DFT results

CaAl2Te4 (P-42m); LDA; static dielectric constant 8.9